Within r2SCAN+rVV10, a Pca2_1 Hf0.5Zr0.5O2(111) ferroelectric capacitor with Rh(111) electrodes under short-circuit boundary conditions (6 cation planes thick, ordered alloy, fcc Rh strained to fit the film, abrupt single-domain model, polarization counted from cubic fluorite, with 1 O added for each outermost cation at its top interface, polarized away from the top interface, at the interface that the polarization points away from) (remark: not checked against measurements; the film reconstructed here) is found to have a surface density of contacts between the film's O and the electrode's Rh of 33.1 per nm², a smallest interatomic separation between film-side O and electrode-side Rh of 1.97 angstrom, a mean interfacial bond length between film O and electrode Rh of 2.01 angstrom, a surface density of contacts between the film's Hf and the electrode's Rh of 4.4 per nm², a smallest interatomic separation between film-side Hf and electrode-side Rh of 3.58 angstrom and a mean interfacial bond length between film Hf and electrode Rh of 3.68 angstrom.

Within r2SCAN+rVV10, a wurtzite-type Zn0.67Mg0.33O(0001) capacitor with Rh-terminated RhAl(001) electrodes at zero bias (8 cation planes thick, ordered alloy with zigzag chains of the rarer cation, CsCl-type RhAl strained to fit the film, abrupt single-domain model, at the interface that the polarization points away from) (remark: not checked against measurements; the electrode is strained by up to 5.8%) is found to have a surface density of contacts between the film's O and the electrode's Rh of 11.0 per nm², a smallest interatomic separation between film-side O and electrode-side Rh of 2.08 angstrom, a mean interfacial bond length between film O and electrode Rh of 2.14 angstrom, a surface density of contacts between the film's Zn and the electrode's Rh of 9.8 per nm², a smallest interatomic separation between film-side Zn and electrode-side Rh of 2.77 angstrom and a mean interfacial bond length between film Zn and electrode Rh of 2.98 angstrom.